compound & symmetry & theory & remark & B0 [GPa] \\
\hline
IrKSe₂ & P3̄m1 & Hartree-Fock+SOC & - & 59 \\
LaMnP₂Ru & F222 & SevenNet-l3i5 (machine-learned potential) & - & 88 \\
MgSc2Se4 & I-4 & HSE06 & - & 24 \\
Y8C2BiPb3 & Amm2 & GGA-PBEsol & - & 69 \\
Na2MnS2 & Ibam & r²SCAN & not the ground state & 33 \\
MnPd2Co3 & C2/m & MACE-MPA-0 (machine-learned potential) & - & 157 \\
Al₂Ir₂MnNiZr₂ & P4̄m2 & r²SCAN & - & 197 \\
BiFrKNa & P3̄m1 & PET-MAD-S 1.6 (machine-learned potential) & - & 11 \\
Co₂MgNb & Fm3̄m & r²SCAN & - & 159 \\
Ni2Ag3 & I4/mmm & EAM (force field) & - & 108 \\
O₆Sr₂TaZr & Fm3̄m & SevenNet-l3i5 (machine-learned potential) & - & 157 \\
FeSi₂Zr₂ & C2/m & HSE06 & - & 171 \\
Cd₂CoC₁₀N₄O₈H₁₄Cl₄ & P1̄ & HSE06 & - & 17 \\
Ca₈Cu & Fm3̄m & GGA-PBEsol & - & 20 \\
Nb₁₀Sn₇ & P3̄1m & r²SCAN & - & 154 \\
ordered Ga₀.₅Al₀.₃₇₅In₀.₁₂₅As₀.₇₅P₀.₂₅ & Cm & PET-OMAD-S (machine-learned potential) & - & 67 \\
In2GaSb3 & C2/m & PET-OMat-S (machine-learned potential) & - & 34 \\
Au₄Ca₅Cd & P4/mmm & SevenNet-0 (machine-learned potential) & - & 43 \\
Au₆MgPt & I4/mmm & MACE-MPA-0 (machine-learned potential) & - & 130 \\
MnP-type PdSi & - & optB88-vdW & - & 136 \\
FeSc₄Zn₃ & P4/mmm & GGA-PBEsol & - & 92 \\
Ti4NbN5 & I4/mmm & MACE-MPA-0 (machine-learned potential) & - & 256 \\
F₆HfLiNa & P312 & PET-OMat-S (machine-learned potential) & - & 50 \\
AtTl & Fm3̄m & GGA-PBEsol & - & 18 \\